Calculated properties

At the DSH level, Bi2 Cl2 S1 Te1 in No. 156 shows a computed smallest direct gap of 1.939 eV.
According to HSE06 hybrid DFT, the scandium gold oxide ScAuO2 in No. 194 (biaxially strained by +0.5% in the (0001) plane) has a computed smallest direct gap of 3.014 eV.
According to HSE06 hybrid DFT, BaSrCdB2O6 in Cm has a computed smallest direct gap of 4.765 eV.
At the DFT (PBEsol) level, the gallium aluminum antimonide GaAl2Sb3 in No. 119 (under 0.5 GPa pressure) shows a computed smallest direct gap of 0.711 eV.
At the r²SCAN+D3(BJ) level, the barium zinc fluoride BaZnF4 in No. 63 shows a computed smallest direct gap of 5.223 eV.
At the vdW-DF3-opt1 level, B3P2Sb in P-4m2 shows a computed smallest direct gap of 0.184 eV.
At the PBEsol+D3(BJ) level, Cd1 S2 Se1 Zn2 in No. 119 (under 3 GPa pressure) shows a computed smallest direct gap of 1.301 eV.
At the rVV10 level, Cl1 Ga1 Te1 in No. 11 shows a computed smallest direct gap of 1.031 eV.
At the HSE06 hybrid DFT level, YZn3As3 in P63/mmc shows a computed smallest direct gap of 1.368 eV.
According to r²SCAN+rVV10, Ba3 O8 Sb2 in No. 166 ((0001) biaxial strain, ε∥ = +2.4%, ε⊥ = 0) has a computed smallest direct gap of 3.513 eV.
According to LDA (VWN), Cl in No. 64 (under 2 GPa pressure) has a computed smallest direct gap of 2.428 eV.
At the HSE06@PBE level, β-NaN3 shows a computed smallest direct gap of 5.766 eV.